Fe7Ge3 in C2/m, (20-1) surface; r2SCAN; surface energy γ 1.4 J m-2